Computed values

Q: What does PBE+D3(BJ) give for trigonal GeSSe (P3m1, no. 156)?
A: The density is 4.904 g/cm³, the mean distance to the nearest neighbour is 2.494 Å, the lattice constant a is 3.498 Å, the lattice constant c is 11.73 Å and the mean distance from the Ge site to its 6 nearest neighbours is 2.494 Å.
When GeSSe (α) is measured, the density is 4 g/cm³.

Task: estimate the PBEsol result for tetragonal Ba$_{3}$Y$_{2}$O$_{5}$F$_{2}$ (I4/mmm, no. 139).
Answer: density 5.498 g/cm³, mean distance to the nearest neighbour 2.375 Å, lattice constant a 4.374 Å, lattice constant c 22.35 Å and mean distance from the Y site to its 5 nearest neighbours 2.190 Å

Task: estimate the PBEsol result for K2BiNbO6 (Fm-3m).
Answer: density 5.837 g/cm³, mean distance to the nearest neighbour 2.169 Å, lattice constant a 8.152 Å and mean distance from the Bi site to its 6 nearest neighbours 2.101 Å

Task: estimate the rev-vdW-DF2 result for monoclinic Cu$_{3}$PbO$_{4}$ (Cm, no. 8).
Answer: density 7.462 g/cm³, mean distance to the nearest neighbour 1.972 Å, lattice constant a 5.927 Å, lattice constant b 3.756 Å, lattice constant c 9.496 Å and β of the conventional cell 103.4 °

Task: estimate the rev-vdW-DF2 result for monoclinic PdNb$_{2}$S$_{6}$ (C2/m, no. 12).
Answer: density 4.675 g/cm³, mean distance to the nearest neighbour 2.410 Å, lattice constant a 11.81 Å, lattice constant b 3.255 Å, lattice constant c 9.937 Å and β of the conventional cell 115.7 °

Task: estimate the PBE result for rhombohedral PbLaSn$_{2}$O$_{6}$ (R32, no. 155).
Answer: density 7.649 g/cm³, mean distance to the nearest neighbour 2.218 Å, lattice constant a 5.956 Å, lattice constant c 14.40 Å and mean distance from the Pb site to its 3 nearest neighbours 2.537 Å

Task: estimate the r2SCAN result for rhombohedral Ta$_{3}$Sb$_{2}$ (R$\bar{3}$m, no. 166).
Answer: density 12.31 g/cm³, mean distance to the nearest neighbour 2.866 Å, lattice constant a 5.835 Å, lattice constant c 21.58 Å and mean distance from the Ta site to its 11 nearest neighbours 2.934 Å

Q: What does PBEsol give for Sn2FeNbO6 (P4/mmm)?
A: The density is 6.646 g/cm³, the mean distance to the nearest neighbour is 2.072 Å, the lattice constant a is 3.931 Å, the lattice constant c is 7.794 Å and the mean distance from the Sn site to its 12 nearest neighbours is 2.781 Å.

Q: What does PBEsol give for cubic MnRhNiPb (F$\bar{4}$3m, no. 216)?
A: The density is 11.77 g/cm³, the mean distance to the nearest neighbour is 2.688 Å, the lattice constant a is 6.207 Å and the mean distance from the Pb site to its 8 nearest neighbours is 2.688 Å.

Task: estimate the PBE result for CoPd (R-3m).
Answer: density 10.27 g/cm³, mean distance to the nearest neighbour 2.648 Å, lattice constant a 2.680 Å, lattice constant c 12.89 Å and mean distance from the Co site to its 12 nearest neighbours 2.664 Å

Q: What does r2SCAN give for monoclinic YScAl$_{2}$O$_{6}$ (P2$_{1}$/c, no. 14)?
A: The density is 4.108 g/cm³, the mean distance to the nearest neighbour is 1.836 Å, the lattice constant a is 5.154 Å, the lattice constant b is 5.196 Å, the lattice constant c is 9.855 Å and the β of the conventional cell is 119.6 °.

Task: estimate the PBE result for trigonal Ga$_{2}$O$_{3}$ (gallium(III) oxide) (P$\bar{3}$m1, no. 164).
Answer: density 5.297 g/cm³, mean distance to the nearest neighbour 1.969 Å, lattice constant a 3.031 Å, lattice constant c 7.388 Å and mean distance from the Ga site to its 7 nearest neighbours 2.212 Å
Experimentally, Ga2O3 (α, R-3c) has a density of 6.44 g/cm³ (X-ray density).

Task: estimate the PBE result for cubic Mg$_{3}$Y$_{2}$As$_{4}$ (P$\bar{4}$3m, no. 215) (+0.75% isotropic strain within the (001) plane).
Answer: density 3.431 g/cm³, mean distance to the nearest neighbour 2.755 Å, shortest distance from Y to its first shell of neighbours 2.729 Å, longest distance from Y to its first shell of neighbours 2.843 Å and strain normal to the (001) plane -0.652 %

Q: What does PBE give for In2GaP3 (P3m1)?
A: The density is 4.412 g/cm³, the mean distance to the nearest neighbour is 2.480 Å, the lattice constant a is 4.110 Å, the lattice constant c is 10.09 Å and the mean distance from the P site to its 4 nearest neighbours is 2.520 Å.

Task: estimate the PBE result for Mn3S4 (Fd-3m) (remark: not the ground state).
Answer: density 3.749 g/cm³, mean distance to the nearest neighbour 2.379 Å, lattice constant a 10.13 Å and mean distance from the Mn site to its first shell of neighbours 2.420 Å

Task: estimate the PBEsol result for CdLiBi (P4/nmm).
Answer: density 7.968 g/cm³, mean distance to the nearest neighbour 2.967 Å, lattice constant a 4.424 Å, lattice constant c 6.991 Å and mean distance from the Cd site to its 9 nearest neighbours 3.061 Å

Task: estimate the PBE result for InP (indium(III) phosphide) (-2% strain applied along the [110] axis).
Answer: density 4.622 g/cm³, mean distance to the nearest neighbour 2.566 Å, shortest distance from In to its first shell of neighbours 2.566 Å, longest distance from In to its first shell of neighbours 2.578 Å and mean transverse strain 0.527 %
Experiment gives unstrained InP (cubic, F-43m) a density of 4.81 g/cm³ (300 K).

Task: estimate the r2SCAN result for monoclinic C$_{3}$Si$_{5}$ (Pm, no. 6).
Answer: density 2.937 g/cm³, mean distance to the nearest neighbour 1.835 Å, lattice constant a 4.698 Å, lattice constant b 3.176 Å, lattice constant c 6.687 Å and β of the conventional cell 90.45 °

Task: estimate the PBE result for Na2Sn2O3 (R-3m).
Answer: density 4.179 g/cm³, mean distance to the nearest neighbour 2.285 Å, lattice constant a 5.987 Å, lattice constant c 12.72 Å and mean distance from the Na site to its 6 nearest neighbours 2.865 Å

Task: estimate the rev-vdW-DF2 result for rhombohedral SnPbSTe (R3m, no. 160).
Answer: density 6.893 g/cm³, mean distance to the nearest neighbour 3.014 Å, lattice constant a 4.361 Å, lattice constant c 21.31 Å and mean distance from the Pb site to its 6 nearest neighbours 3.117 Å

Q: What does PBE give for tetragonal Mn$_{3}$CuN (manganese copper nitride) (P$\bar{4}$m2, no. 115)?
A: The density is 7.072 g/cm³, the mean distance to the nearest neighbour is 2.061 Å, the lattice constant a is 3.877 Å, the lattice constant c is 7.571 Å and the mean distance from the Cu site to its 12 nearest neighbours is 2.721 Å.

Q: What does PBE give for triclinic ZnV$_{2}$P$_{4}$O$_{14}$ (P$\bar{1}$, no. 2)?
A: The density is 3.396 g/cm³, the mean distance to the nearest neighbour is 1.600 Å, the lattice constant a is 4.872 Å, the lattice constant b is 6.940 Å, the lattice constant c is 7.780 Å and the mean distance from the Zn site to its 6 nearest neighbours is 2.302 Å.

Q: What does PBE give for monoclinic SnPbSi (Pm, no. 6)?
A: The density is 6.009 g/cm³, the mean distance to the nearest neighbour is 2.648 Å, the lattice constant a is 6.476 Å, the lattice constant b is 4.485 Å, the lattice constant c is 13.47 Å and the β of the conventional cell is 90.18 °.

Q: What does PBEsol give for rhombohedral As$_{2}$FeGaO$_{6}$ (R3, no. 146)?
A: The density is 4.845 g/cm³, the mean distance to the nearest neighbour is 1.848 Å, the lattice constant a is 5.496 Å, the lattice constant c is 14.60 Å and the mean distance from the As site to its 3 nearest neighbours is 1.835 Å.

Q: What does PBE give for cubic PbSb (Fm$\bar{3}$m, no. 225)?
A: The density is 8.415 g/cm³, the mean distance to the nearest neighbour is 3.190 Å, the lattice constant a is 6.380 Å and the mean distance from the Sb site to its 6 nearest neighbours is 3.190 Å.

Task: estimate the PBE result for tetragonal HfGeO$_{4}$ (hafnium germanate) (I4$_{1}$md, no. 109).
Answer: density 7.686 g/cm³, mean distance to the nearest neighbour 1.935 Å, lattice constant a 6.629 Å, lattice constant c 6.196 Å and mean distance from the Ge site to its 6 nearest neighbours 1.957 Å

Task: estimate the r2SCAN result for orthorhombic Cs$_{2}$PtH$_{3}$F$_{3}$ (Fmm2, no. 42).
Answer: density 4.942 g/cm³, mean distance to the nearest neighbour 2.070 Å, lattice constant a 8.463 Å, lattice constant b 9.287 Å, lattice constant c 8.907 Å and mean distance from the H site to its first shell of neighbours 1.615 Å

Q: What does r2SCAN give for Ga5In3N8 (P3m1)?
A: The density is 6.472 g/cm³, the mean distance to the nearest neighbour is 1.975 Å, the lattice constant a is 3.312 Å, the lattice constant c is 21.74 Å and the mean distance from the In site to its 4 nearest neighbours is 2.113 Å.

Task: estimate the PBEsol result for tetragonal Sr$_{2}$TiSnO$_{6}$ (P4/mmm, no. 123).
Answer: density 5.766 g/cm³, mean distance to the nearest neighbour 2.124 Å, lattice constant a 3.985 Å, lattice constant c 7.939 Å and mean distance from the Sr site to its 12 nearest neighbours 2.815 Å

Task: estimate the PBEsol result for PtCo2Pd5 (Pm).
Answer: density 12.77 g/cm³, mean distance to the nearest neighbour 2.596 Å, lattice constant a 5.424 Å, lattice constant b 2.698 Å, lattice constant c 7.506 Å and β of the conventional cell 90.31 °

Q: What does PBE give for cubic GeSnO$_{3}$ (Pm$\bar{3}$m, no. 221)?
A: The density is 5.941 g/cm³, the mean distance to the nearest neighbour is 2.198 Å, the lattice constant a is 4.060 Å and the mean distance from the Ge site to its 12 nearest neighbours is 2.871 Å.

Task: estimate the r2SCAN result for InGa3Al2Sb6 (P3m1).
Answer: density 5.093 g/cm³, mean distance to the nearest neighbour 2.674 Å, lattice constant a 4.400 Å, lattice constant c 21.56 Å and mean distance from the Sb site to its 4 nearest neighbours 2.695 Å